Calculated properties

tetragonal CsLaIr₄Si₄ (P4/nmm, tetragonal) | r2SCAN | density 9.08 g/cm³ | energy above competing phases 40 meV/atom | cohesive energy 5.99 eV/atom | states at Fermi level 0.38 per eV per atom
tetragonal CsRu₈Si₆As₂ (P4/mmm, tetragonal) | r2SCAN | density 7.72 g/cm³ | energy above competing phases 36 meV/atom | cohesive energy 5.56 eV/atom | states at Fermi level 0.33 per eV per atom
monoclinic Y₂MoO₅ (C2/m, monoclinic) | the study of doping limits (r2SCAN, against HSE06's band edges) | p-type doping limit above the valence-band top -0.25 eV | n-type doping limit below the conduction-band bottom -0.64 eV
tetragonal BaMgIr (P4/nmm, tetragonal), (001) facet | r2SCAN | surface energy 0.27 J/m2
rhombohedral Zr₁₀ON₁₀ (R3m, rhombohedral) | PBEsol | mean surface energy of the equilibrium shape 0.56 J/m² | share of the equilibrium shape on its main form of face 82 % | flatness of the equilibrium shape 9.03 | elongation of the equilibrium shape 1 | sphericity of the equilibrium shape 0.46
orthorhombic Hf₁₀Ta₂Be₄HgSi₈Te₄ (Cmmm, orthorhombic) | r2SCAN+rVV10 | volume 19.0 Å³/atom
monoclinic Cu₃VO₄ (C2/c, monoclinic), (112̄) facet, on: cation | r2SCAN+U | adsorption energy of H2O on a metal or metalloid ion -0.92 eV | adsorption energy of NH3 on a metal or metalloid ion -1.35 eV | adsorption energy of H2O on a metal or metalloid ion less that of NH3 0.43 eV
AgCd2AlS4 (I-42m) | r2SCAN | electronic permittivity by r2SCAN 5.34
hexagonal Hf₃NbC₄ (P6₃/mmc, hexagonal) | PBEsol | net magnetic moment 0.00 μB/atom
rhombohedral Ac₃AsS₃ (R3c, rhombohedral) | r2SCAN | formation energy -2.32 eV/atom
tetragonal K₂InGaTe₄ (I4̄2m, tetragonal) | r2SCAN+rVV10 | formation energy -0.86 eV/atom
tetragonal IrAg₇₁Al₈ (P4/m, tetragonal) | r2SCAN | formation energy -0.01 eV/atom